Computed values

| Formula | Space group | Case | Method | Minimum optical phonon frequency ω_min at the Γ point (imaginary modes negative) [cm^-1] |
|---|---|---|---|---|
| MgSc₂CAs | #123 | on the lattice of MgSc2CSb | DFT-PBEsol | 84.21 |
| LiCo₂Si | #225 | - | hybrid DFT (HSE06) | 300.0 |
| GaBr₂I | #2 | at 2 GPa | r2SCAN+D3(BJ) | 39.72 |
| MgCeSn | #139 | - | DFT-PBEsol | 61.45 |
| CuTe | #160 | - | MACE-MPA-0 (machine-learned potential) | 55.09 |
| cinnabar-type HgO | - | +4.5% biaxial strain in the (11-20) plane | r2SCAN+D3(BJ) | 32.12 |
| ordered CuIn₀.₅Al₀.₅Se₂ | #82 | +1.5% biaxial strain in the (001) plane | DFT (LDA) | 60.29 |
| AgGaTe₂ | #122 | -3% biaxial strain in the (110) plane | DFT (r2SCAN) | 24.34 |